Calculated properties

| Crystal | Space group | System | Functional | Remark | Result |
|---|---|---|---|---|---|
| Ni substituting for Ir at the Σ3 (111)[1$\bar{1}$0] symmetric tilt grain boundary in IrAl with the CsCl structure | - | one solute atom per 0.62 nm² | DFT (r2SCAN) | not checked against measurements; the fracture surfaces are metastable; the host has moments that may be an artifact | Rice-Wang ΔW$_{sep}$ per solute, most favorable free-surface site on either side of the fracture (< 0 embrittling) -0.83 eV; change in work of separation per area, solute in the most favourable surface site on either side of the fracture -0.21 J m⁻²; free-surface segregation energy ΔE$_{seg}$^FS in IrAl, relative to the solute on a substitutional bulk site, for the most stable site on either fracture surface (negative = segregation favored) -1.09 eV |
| baddeleyite-type HfO$_{2}$ | - | sulfur–vacancy defect pair (S$_{O}$–Vac$_{O}$), on the O site with 3 Hf neighbours at a mean 2.08 Å and the O site with 3 Hf neighbours at a mean 2.08 Å, net spin 0 μB at charge 0 and 1 μB at charge -1, in a metastable form at charge 0 | DD-r2SCAN | one charge is never the lowest (negative U); such values missed their lab check | E$_{abs}$ for electron photoemission to the conduction band from q = -1 (vertical) 1.69 eV |
| wurtzite AlN | - | nitrogen–nitrogen defect pair (N$_{i}$–N$_{i}$), charge +1, C1 symmetry, local vibrational mode: the 2nd highest of 3, shared by the defect's N and N | PBEsol at r2SCAN's lattice | - | harmonic vibrational frequency 1226 cm^-1 |
| an adatom of Cl on the S face on free-standing monolayer WSSe (Janus 2H) | - | - | hybrid DFT (HSE06) | not checked against measurements | defect formation energy in the neutral charge state, with the chemical potential set by Cl$_{2}$ gas 0.76 eV |
| dissociation of adsorbed CCHCHCHCC into adsorbed CCCHCHCC and H on Si/Ti-terminated C54 TiSi$_{2}$(131) (a < b < c setting) | - | - | rev-vdW-DF2 | this method missed its lab check; the surface itself rearranges; a much lower path may exist | E$_{a}$ from the adsorbed reactant 1.45 eV |
| SiO$_{2}$(101) (α-cristobalite, 4.9 single silanols/nm²) | - | reaction Mg-O-H* + ZrCl4 → Mg-O-ZrCl3* + HCl (next cycle's ligand exchange; following O-H* + MgCp2 → O-Mg(C5H5)* + CpH and then O-Mg(C5H5)* + H2O → O-Mg(OH)* + CpH; the grafted Mg is bonded to two O and one OH of the surface), 1.63 nm² cell | HSE06-D3(BJ)//r2SCAN+rVV10 | r2SCAN+rVV10 missed its lab check on barriers; no saddle was found; other bonds change too; the reference surface relaxed to a lower form; the starting fragment isn't quite the equation's; the surface rearranged as it relaxed | activation energy E$_{a}$ measured from the adsorbed state 1.97 eV |
| bare rutile TiO2(110) | - | Si atom (in Cl3Si; bonded to 3 Cl, and to O of the surface) of the adsorbed product of the step Si2Cl6 → SiCl3* + SiCl3* (SiCl3 = trichlorosilyl), coverage 0.87 per nm² | PBEsol ΔSCF on r2SCAN+rVV10 geometries | not checked against measurements; the product may have lower forms | Si 2p3/2 BE shift (reference: Si attached to Si and 3 Cl in Si$_{2}$Cl$_{6}$ vapor) -0.51 eV |
| aqueous half-reaction [WO$_{2}$F$_{4}$]²⁻ + e⁻ → [WO$_{2}$F$_{4}$]³⁻ | - | - | ωB97M-V/SMD//B3LYP-D4 with 12 explicit outer waters | the method's mean absolute error on like measurements is 0.19 V | E⁰ vs. standard hydrogen electrode -1.23 V |
| gaseous In(CH2tBu)Cl2 | - | name: dichloro(neopentyl)indium | binary-encounter-Bethe (BEB) theory on G0W0 levels//ωB97X-D3(BJ) | not checked against measurements | total electron-impact ionization cross section at 100 eV 24.4 Å²; total electron-impact ionization cross section at 200 eV 19.3 Å²; total electron-impact ionization cross section at 500 eV 11.4 Å²; total electron-impact ionization cross section at 1000 eV 6.91 Å² |
| a-In-Si-O (In:Si = 14:1) containing an H_i defect | - | 152-atom sample no. 3, Fermi level at the conduction band minimum, against ½H2 | DFT (r2SCAN) | a learned potential made the glass; not checked against measurements | formation energy of the energetically most favourable site, charge +1 -1.67 eV; ΔE$_{f}$(q = -1) at the lowest-energy site, with q = -1 limited to the hydride 0.81 eV |
| Ga-Zn-O in the amorphous phase (Ga:Zn at. ratio 1:1) | - | Zn atom (bonded to 4 O; 2.46 Å from the defect) at interstitial H (charge +1; as a hydroxyl; nearest metals Ga at 2.4 Å, Ga at 2.4 Å, Zn at 2.5 Å, Zn at 2.6 Å and Zn at 2.9 Å) | HSE06 on r2SCAN geometries | such values missed their lab check; a learned potential made the glass | ⁶⁷Zn NQCC (C_Q) -25.9 MHz |
| the gas-phase abstraction RuCl2(CO)3 + SiCl3 → RuCl(CO)3 + SiCl4 | - | - | ωB97X-D3(BJ) | - | ΔS$_{rxn}$ at 298 K and 1 bar -15.0 J/(mol K); zero-point energy correction to the reaction enthalpy -0.6 kJ/mol |
| gas-phase ion-pair formation e⁻ + BBr3(NHMe2) → BBr2(NHMe2)⁺ + Br⁻ + e⁻ | - | - | ωB97M-V//ωB97X-D3(BJ) | not checked against measurements | thermochemical threshold at 0 K 6.15 eV |
| c-Si | - | gallium–tellurium defect pair (Ga$_{Si}$–Te$_{Si}$), net spin 0 μB at charge +1 and 1 μB at charge 0 | DD-r2SCAN | depends on the cell's size; such values missed their lab check | Franck–Condon shift d$_{FC}$ in charge state +1, from the geometry of charge state 0 0.03 eV; Huang–Rhys factor for lattice relaxation after the charge-state change 0 → +1, evaluated in charge state +1 1.5; effective harmonic phonon energy of the q = +1 potential energy curve in the +1/0 configuration coordinate diagram 20 meV; Franck–Condon shift d$_{FC}$ in charge state 0, from the geometry of charge state +1 0.02 eV; Huang–Rhys factor for lattice relaxation after the charge-state change +1 → 0, evaluated in charge state 0 1.3; effective harmonic phonon energy of the q = 0 potential energy curve in the +1/0 configuration coordinate diagram 18 meV |
| Ta | #229 | vacancy-mediated iridium diffusion, on Ta's site, paired with a vacancy of Ta | PBEsol on r2SCAN geometries | the same calculation in r2SCAN missed its lab check on differences between solutes | Q with thermal equilibrium vacancies 5.02 eV; activation energy for diffusion with a frozen-in vacancy concentration 1.75 eV |
| amorphous In-Ga-Zn oxide (In:Ga:Zn = 3:1:2) | - | O atom (neighbours Zn at 1.90 Å (which has 4 O), In at 2.05 Å (5 O), In at 2.08 Å (6 O)), defect-free, quenched sample 7, 1 eV broadening, energy scale calibrated to ZnO's measured peak | LAK with a full core hole on r2SCAN geometries | such values missed their lab check; a learned potential made the glass | leading-edge position of the O K-edge XAS at σ$_{abs}$ = 0.25 Mb 531.08 eV; spectral centroid E$_{c}$ of the oxygen K-edge absorption in the range 528 to 548 eV 538.28 eV; position of the 1st of 2 absorption peaks at the O K edge 535.2 eV; absorption peak position E$_{peak}$ at the O K edge (peak 2 of 2) 543.8 eV |